DFT results

zinc-blende BeSe (F-43m), +1.2% uniaxial strain along [110] / GGA-PBEsol / crystallographic density Dx 4.302 g/cc / avg. NN distance rNN 2.221 Å / minimum distance from Se to its nearest neighbors 2.221 Å / longest Se–X distance (X = first-shell neighbor) 2.231 Å / average lateral strain -0.258 %; vs measured: unstrained BeSe (sphalerite, F-43m): density 4.315 g/cm³